DFT results

monoclinic GaAlO3 in #12, (001) in-plane biaxial strain of -1%
functional: vdW-DF2
conduction-band effective mass: 0.33 m_0